DFT results

amorphous InGaZnO4 with 6.9 OH per nm², reaction O-[C3H9Si]* + HfCl4 → O-HfCl3* + [C3H9Si]Cl at a full inhibitor layer of (dimethylamino)trimethylsilane (bound by SiMe3(NMe2) + H* → SiC3H9* + C2H7N; 3.4 per nm²), less one molecule per cell,, 1.16 nm² cell, gas at 10 Pa by transition-state theory on HSE06-D3(BJ)//r2SCAN+rVV10 (remark: not checked against measurements; one patch of a glass that a learned potential made; the slab has a lower form; with estimated vibrations) → log10(k/s⁻¹) from the adsorbed state at 250 °C 0.5
clean TiN(100) surface, reaction Ru(tmm)(CO)3 → Ru(tmm)(CO)2* + CO* (Ru(tmm)(CO)3 = tricarbonyl(trimethylenemethane)ruthenium) at a full inhibitor layer of imidazole (bound by imidazole → C3H3N2* + ½ H2; 3.9 per nm²), less one molecule per cell,, 1.78 nm² cell, gas at 10 Pa by transition-state theory on optB88-vdW//r2SCAN+rVV10 (remark: not checked against measurements; from a constrained structure, not a true saddle; the inhibitors move aside, over an unknown barrier; the product can fall back, so it assumes a further step that takes 1 s; the top may be a constrained point on the way into the layer; with estimated vibrations) → log10 of the site-normalized net reaction rate in s⁻¹ at 150 °C, with competing channels neglected -2.6, log10 of the site-normalized net reaction rate in s⁻¹ at 250 °C, with competing channels neglected -3.3, log10 of the site-normalized net reaction rate in s⁻¹ at 350 °C, with competing channels neglected -4.9
clean NiAl(110) surface, reaction Hf(NEtMe)4 → Hf(NEtMe)3* + NEtMe* (Hf(NEtMe)4 = tetrakis(ethylmethylamido)hafnium), 0.92 nm² cell by r2SCAN+rVV10 (remark: crowded by its periodic images) → d$_{TS}$(Hf–N) of the bond cleaved in the reaction 3.02 Å, lower bound on the magnitude of the imaginary vibrational frequency at the transition state 124 1/cm
bare W(110), reaction MoCp2H2 → C10H11Mo* + H* (by C-H scission; MoCp2H2 = bis(cyclopentadienyl)dihydridomolybdenum) at a full inhibitor layer of butanethiol (bound by BuSH → C4H9S* + ½ H2; 6.1 per nm²), less one molecule per cell,, 1.48 nm² cell, gas at 10 Pa by transition-state theory on r2SCAN+rVV10 (remark: not checked against measurements; an unconfirmed saddle; assumes that the H is carried off; the inhibitors move aside, over an unknown barrier; the reference layer relaxed to a lower form; with estimated vibrations) → log10 of the site-normalized net reaction rate in s⁻¹ at 150 °C, with competing channels neglected -5.5, log10 of the site-normalized net reaction rate in s⁻¹ at 250 °C, with competing channels neglected -4.7, log10 of the site-normalized net reaction rate in s⁻¹ at 350 °C, with competing channels neglected -4.0
OH/H-terminated Si(100)-(2×1) (one of each per dimer, all OH on the same side of the dimer row), MoOCl4 adsorbed, 1.18 nm² cell by HSE06-D3(BJ)//r2SCAN+rVV10 (remark: not checked against measurements; an electron probably moves on adsorption; its electronic state is in doubt) → molecular adsorption energy, E(surface + molecule) − E(surface) − E(molecule) -1.40 eV
bare Ru(0001), reaction HfCp2Me2 → C12H15Hf* + H* (by C-H scission; HfCp2Me2 = bis(cyclopentadienyl)dimethylhafnium) at a full inhibitor layer of butanethiol (bound by BuSH → C4H9S* + ½ H2; 5.7 per nm²), less one molecule per cell,, 1.57 nm² cell by r2SCAN+rVV10 (remark: an unconfirmed saddle; the inhibitors move aside, over an unknown barrier) → atoms-in-molecules (AIM) charge of the reacting Ru atom at the transition state 0.12 e, atoms-in-molecules (AIM) charge of the reacting C atom at the transition state -0.26 e, atoms-in-molecules (AIM) charge of the reacting H atom at the transition state -0.03 e
a-Al$_2$O$_3$ slab with 7.2 surface OH per nm², reaction O-H* + Ru(acac)3 → O-Ru(acac)2* + Hacac (Ru(acac)3 = tris(acetylacetonato)ruthenium), 2.22 nm² cell by rev-vdW-DF2//r2SCAN+rVV10 (remark: not checked against measurements; one patch of a glass that a learned potential made; other bonds change too; the product isn't quite the equation's; the slab has a lower form) → overall reaction energy, separated reactants to separated products 0.83 eV
a-HfO$_2$ slab with 6.7 surface OH per nm², reaction O-H* + InMe3 → O-InMe2* + CH4 (InMe3 = trimethylindium) at a full inhibitor layer of butanethiol (bound by BuSH + OH* → C4H9S* + H2O; 3.3 per nm²), 1.19 nm² cell, gas at 10 Pa by transition-state theory on ωB97M-V//r2SCAN+rVV10 (remark: not checked against measurements; one patch of a glass that a learned potential made; with estimated vibrations) → log10 of the site-normalized net reaction rate in s⁻¹ at 150 °C, with competing channels neglected -0.7, log10 of the site-normalized net reaction rate in s⁻¹ at 250 °C, with competing channels neglected -0.9, log10 of the site-normalized net reaction rate in s⁻¹ at 350 °C, with competing channels neglected -1.1
4H-SiC(0001) surface with one OH group bonded to each topmost Si, bis(ethylbenzene)molybdenum adsorbed, 0.98 nm² cell, gas at 10 Pa by transition-state theory on rev-vdW-DF2//r2SCAN+rVV10 (remark: not checked against measurements; an electron probably moves on adsorption; on the hexagonally stacked one of this polytype's two terraces) → lg θ$_{eq}$ for molecular adsorption at 250 °C, with no reactions considered -7.5
Si$_{0.5}$Ge$_{0.5}$(100) surface with each dimer's Si bearing OH and its Ge bearing H, on alternate sides of the dimer row, reaction Ru(tmm)(CO)3 → Ru(tmm)(CO)2* + CO (Ru(tmm)(CO)3 = tricarbonyl(trimethylenemethane)ruthenium) at a full inhibitor layer of (dimethylamino)trimethylsilane (bound by SiMe3(NMe2) + H* → SiC3H9* + C2H7N; 3.3 per nm²), less one molecule per cell,, 1.22 nm² cell by rev-vdW-DF2//r2SCAN+rVV10 (remark: not checked against measurements; a spectator ligand has slipped on or left its metal; from a constrained structure, not a true saddle; one random arrangement of the alloy; the constraint may raise the top; the true top may be higher) → TS energy relative to separated reactants 1.63 eV, activation barrier from the adsorbed state 2.09 eV, TS energy on the inhibited surface relative to that on the uninhibited surface, each at its best site 0.54 eV
disordered RuO$_2$/Ru(0001) with 3.8 OH nm⁻², a stand-in for ruthenium's native oxide, reaction O-H* + HfCp2Cl2 → O-Hf(C5H5)2Cl* + HCl (HfCp2Cl2 = dichlorobis(cyclopentadienyl)hafnium), 1.57 nm² cell by r2SCAN+rVV10 (remark: one patch of a glass that a learned potential made) → newly formed Hf-O bond length in the product 1.92 Å
clean Ir(111), reaction [C4H9S]* + MoO2Cl2 → Cl* + [C4H9S]MoO2Cl at a full inhibitor layer of butanethiol (bound by BuSH → C4H9S* + ½ H2; 5.7 per nm²), 1.59 nm² cell, gas at 10 Pa by transition-state theory on r2SCAN+rVV10 (remark: not checked against measurements; from a constrained structure, not a true saddle; the top may be a constrained point on the way into the layer; with estimated vibrations) → Arrhenius activation energy E$_a$ with the adsorbed state as initial state, T = 400 °C 2.17 eV, log10 of the forward prefactor in s⁻¹ at 400 °C, with the adsorbed state as the initial state 12.2, log10(k/s⁻¹) from the adsorbed state at 400 °C -4.1, log10 of the reaction probability at 400 °C -16.8
clean Co(0001), reaction C2H5O* → C2H4O + H* at a full inhibitor layer of ethanol (bound by EtOH → C2H5O* + ½ H2; 5.4 per nm²), 1.47 nm² cell by r2SCAN+rVV10 (remark: this method missed its lab check on layers' densities and losses) → reaction barrier 0.97 eV, ΔE$_{rxn}$ to the adsorbed products 0.76 eV, energy of reaction to the separated products 1.37 eV, desorption energy of the gaseous by-product 0.61 eV
clean C54-TiSi$_2$(001), reaction C4H10O3P* + H2O → BuPO3H2 + OH* at a full inhibitor layer of butylphosphonic acid (bound by BuPO3H2 → PC4H10O3* + H*; 3.8 per nm²), 1.57 nm² cell, gas at 10 Pa by transition-state theory on r2SCAN+rVV10 (remark: this method missed its lab check on layers' densities and losses; includes a rearrangement of the surface; the loss may only thin the layer; the saddle may be that of another motion; the slab has a lower form) → log10 of the site-normalized net reaction rate in s⁻¹ at 150 °C, with competing channels neglected -24.8, log10 of the site-normalized net reaction rate in s⁻¹ at 250 °C, with competing channels neglected -18.3, log10 of the site-normalized net reaction rate in s⁻¹ at 350 °C, with competing channels neglected -14.0, log10 of the site-normalized net reaction rate in s⁻¹ at 450 °C, with competing channels neglected -10.8
amorphous Si$_2$N$_2$O (1.7 NH$_2$/nm², 3.4 OH/nm², 3.4 NH/nm²), reaction O-H* + Hf(NMe2)4 → O-Hf(NMe2)3* + HNMe2 (Hf(NMe2)4 = tetrakis(dimethylamido)hafnium) at a full inhibitor layer of (dimethylamino)trimethylsilane (bound by SiMe3(NMe2) + H* → SiC3H9* + C2H7N; 2.5 per nm²), less one molecule per cell,, 1.18 nm² cell, gas at 10 Pa by transition-state theory on optB88-vdW//r2SCAN+rVV10 (remark: not checked against measurements; its edge-sharing tetrahedra may be unusually reactive; one patch of a glass that a learned potential made; the slab has a lower form; with estimated vibrations) → Arrhenius activation energy E$_a$ with the adsorbed state as initial state, T = 250 °C 0.59 eV, log10(k/s⁻¹) from the adsorbed state at 250 °C 2.8, log10 of the rate constant of the reverse reaction in s⁻¹ at 250 °C 7.1, log10 of the reaction probability at 250 °C -6.5
amorphous SiO2 with 4.1 Si-CH3 per nm², reaction RuCp2 → Ru(C5H5)* + C5H5* (opening one of the surface's Si-O bonds; RuCp2 = bis(cyclopentadienyl)ruthenium), 1.45 nm² cell, gas at 10 Pa by transition-state theory on optB88-vdW//r2SCAN+rVV10 (remark: r2SCAN+rVV10 missed its lab check on sticking probabilities; may include the release of crowding strain; one patch of a glass that a learned potential made; the saddle may be that of another motion; the slab may have a lower form) → Arrhenius activation energy E$_a$ with the adsorbed state as initial state, T = 250 °C 4.28 eV, log10(k/s⁻¹) from the adsorbed state at 250 °C -28.8, log10 of the rate constant of the reverse reaction in s⁻¹ at 250 °C 10.1, log10 of the one-way (forward) rate per site in s⁻¹ at 250 °C, with no reverse reaction -35.4